Fe5CoPd2Pt2 (space group Pmm2, no. 25) / DFT-HSE06 / largest single-site spin moment (m_max) 3.572 μ_B